DFT results

amorphous HfO2 with 6.7 OH groups/nm², surface Hf atom (bonded to 6 O, and to Cl of the adsorbate; 1.4 Å below the adsorbate-free surface's top heavy atom) beside intact adsorbed NbCl5, coverage 0.84 per nm² by HSE06 ΔSCF on r²SCAN+rVV10 geometries (remark: its lab check passed, but had no case like this; one small patch, and a learned potential made the glass; its calibration, in a metal, may not carry over; a bond of the surface opens; less sure for a transition metal in a compound) -> core-level Hf 4f7/2 binding energy (from the vacuum level of the adsorbate-free surface, calibrated to one measured line) 21.32 eV